crystal & case & theory & remark & result \\
\hline
the gas-phase reaction Ti(nBu)(NMe2)3 → TiH(NMe2)3 + C4H8 & C4H8: 1-butene & ωB97M(2)//PBE0-D3(BJ) & not checked against measurements & reaction enthalpy at 298 K 113.7 kJ/mol \\
the gas-phase insertion MoO2F2 + SiF2 → MoO2(SiF3)F & - & r2SCAN-D4//ωB97X-D3(BJ) & the same calculation in ωB97M-V missed its lab check on transition metals' reaction enthalpies; a species has a lower, rearranged form & reaction enthalpy at 298 K -160.5 kJ/mol \\
the gas-phase reaction SiCl(CH3)3 → SiCl(CH2)(CH3)2 + H & - & PBE0-D3(BJ) & not checked against measurements & reaction enthalpy at 298 K 413.1 kJ/mol; reaction entropy at 298 K and 1 bar 133 J/(mol K) \\
gas-phase reaction AlH2(OiPr) → AlH3 + Me2CO & - & ωB97M(2)//PBE0-D3(BJ) & not checked against measurements & reaction enthalpy at 298 K 185.7 kJ/mol \\
WOCl4 + SiF2 → WO(SiClF2)Cl3 (insertion, gas phase) & - & PBE0-D3(BJ)//ωB97X-D3(BJ) & the same calculation in ωB97M-V missed its lab check on transition metals' reaction enthalpies & reaction enthalpy at 298 K -171.7 kJ/mol \\
gas-phase conversion of SiHCl3 to SiCl3OCH3 via protonolysis by CH3OH with release of H2 & - & CCSD(T)//ωB97X-D3(BJ) & - & reaction enthalpy at 298 K -106.3 kJ/mol \\
the gas-phase reaction TeH(SiMe3) → Te + SiHMe3 & - & ωB97M-V//PBE0-D3(BJ) & not checked against measurements; spin-orbit coupling is treated only roughly & reaction enthalpy at 298 K 160.8 kJ/mol; Gibbs energy of reaction at 298 K and 1 bar 129 kJ/mol; Gibbs energy of reaction at 500 K and 1 bar 107 kJ/mol; Gibbs energy of reaction at 700 K and 1 bar 86 kJ/mol \\
formation of VH(SiH3O)Cl3 from VOCl3 and SiH4 via gas-phase addition & - & ωB97M-V//ωB97X-D3(BJ) & not checked against measurements & reaction enthalpy at 298 K 2.1 kJ/mol; Gibbs energy of reaction at 100 °C and 1 bar 48.3 kJ/mol; Gibbs energy of reaction at 200 °C and 1 bar 61.3 kJ/mol; Gibbs energy of reaction at 300 °C and 1 bar 74.3 kJ/mol; Gibbs energy of reaction at 400 °C and 1 bar 87.1 kJ/mol \\
gas-phase abstraction from WOF4 by CH3 to form WOF3 and CH3F & - & ωB97M-V//ωB97X-D3(BJ) & this method missed its lab check on transition metals' reaction enthalpies; strong spin-orbit coupling is left out & reaction enthalpy at 298 K 65.0 kJ/mol; Gibbs energy of reaction at 100 °C and 1 bar 51.5 kJ/mol; Gibbs energy of reaction at 200 °C and 1 bar 48.8 kJ/mol; Gibbs energy of reaction at 300 °C and 1 bar 46.5 kJ/mol; Gibbs energy of reaction at 400 °C and 1 bar 44.5 kJ/mol \\
the gas-phase ligand exchange Ru(C2H5)Cp(CO)2 + AlH3 → RuHCp(CO)2 + AlH2(C2H5) & - & PBE0-D3(BJ)//ωB97X-D3(BJ) & not checked against measurements & reaction enthalpy at 298 K -60.9 kJ/mol \\
gas-phase reaction Hf(CH3)2Cp2 → Hf(cyclo[CCHCHCHCH])(CH3)Cp + CH4 & - & optB88-vdW//PBE0-D3(BJ) & not checked against measurements & reaction enthalpy at 298 K 211.7 kJ/mol \\
the gas-phase reaction BMe2(OiPr) → BMe2(OH) + propene & - & ωB97M(2)//PBE0-D3(BJ) & not checked against measurements & reaction enthalpy at 298 K 64.8 kJ/mol \\
the gas-phase abstraction Ru(cymene)(chd) + OH → Ru(cyclo[C(C(CH3)2)CHCHC(CH3)CHCH])(chd) + H2O & chd: 1,3-cyclohexadiene, cymene: p-cymene & PBE0-D3(BJ)//ωB97X-D3(BJ) & the same calculation in ωB97M-V missed its lab check on transition metals' reaction enthalpies & reaction enthalpy at 298 K -129.5 kJ/mol \\
gas-phase reaction Al(CH3CH(CH3)O)(CH3)2 + cyclo[NHSiH2NHSiH2] → Al(NHSiH2NHSiH2CH3)(CH3CH(CH3)O)(CH3) & second reactant: a molecular model of a silazane ring of two Si; surface modeled: silicon nitride & ωB97M-V//ωB97X-D3(BJ) & not checked against measurements; the new group bends back onto the metal, which a surface may not allow; a structure keeps a stray imaginary mode & reaction enthalpy at 298 K -164.2 kJ/mol; Gibbs energy of reaction at 100 °C and 1 bar -88.0 kJ/mol; Gibbs energy of reaction at 200 °C and 1 bar -67.7 kJ/mol; Gibbs energy of reaction at 300 °C and 1 bar -47.5 kJ/mol; Gibbs energy of reaction at 400 °C and 1 bar -27.6 kJ/mol \\
gas-phase reaction HfBr3 → HfBr2 + Br & - & optB88-vdW//PBE0-D3(BJ) & not checked against measurements & reaction enthalpy at 298 K 433.6 kJ/mol \\
gas-phase reaction V(NMe2)4 + HF → VF(NMe2)3 + HNMe2 & - & ωB97M(2)//PBE0-D3(BJ) & not checked against measurements & reaction enthalpy at 298 K -71.9 kJ/mol \\
the gas-phase reaction SiCl3(CH2CH2CH3) + Si(OH)2(OSiH3)2 → Si(OH)(OSiH3)2(OSiCl2(CH2CH2CH3)) + HCl & second reactant: a molecular model of a geminal silanol; surface modeled: silica & ωB97M-V//ωB97X-D3(BJ) & not checked against measurements & reaction enthalpy at 298 K -43.1 kJ/mol; Gibbs energy of reaction at 100 °C and 1 bar -19.8 kJ/mol; Gibbs energy of reaction at 200 °C and 1 bar -13.1 kJ/mol; Gibbs energy of reaction at 300 °C and 1 bar -6.4 kJ/mol; Gibbs energy of reaction at 400 °C and 1 bar 0.3 kJ/mol \\
the gas-phase reaction AlHI2 → AlHI + I & - & RPBE//PBE0-D3(BJ) & not checked against measurements & reaction enthalpy at 298 K 298.6 kJ/mol \\
gas-phase reaction In(iPr)3 → InH(iPr)2 + propene & - & ωB97M-V//PBE0-D3(BJ) & not checked against measurements & reaction enthalpy at 298 K 78.5 kJ/mol; Gibbs energy of reaction at 298 K and 1 bar 28 kJ/mol; Gibbs energy of reaction at 500 K and 1 bar -9 kJ/mol; Gibbs energy of reaction at 700 K and 1 bar -46 kJ/mol \\
the gas-phase ligand exchange BBr3 + AlCl3 → BBr2Cl + AlBrCl2 & - & PBE0-D3(BJ)//ωB97X-D3(BJ) & not checked against measurements & reaction enthalpy at 298 K -10.4 kJ/mol \\
the gas-phase reaction AlCpI2 → AlCpI + I & - & r2SCAN-D4//PBE0-D3(BJ) & not checked against measurements & reaction enthalpy at 298 K 297.8 kJ/mol \\
gas-phase oxidative addition Mo(CH2CHCH2)Cp(CO) + CH3OH → MoH(CH2CHCH2)(CH3O)Cp(CO) & - & r2SCAN-D4//ωB97X-D3(BJ) & the same calculation in ωB97M-V missed its lab check on transition metals' reaction enthalpies & reaction enthalpy at 298 K -69.9 kJ/mol \\
the gas-phase protolysis SiHCl3 + HI → SiHCl2I + HCl & - & PW6B95-D3(BJ)//ωB97X-D3(BJ) & - & reaction enthalpy at 298 K 17.9 kJ/mol \\
the gas-phase reaction vtms → Si(CH3)3 + CH2CH & vtms: vinyltrimethylsilane, SiC5H12 & r2SCAN+rVV10//PBE0-D3(BJ) & not checked against measurements & reaction enthalpy at 298 K 387.5 kJ/mol \\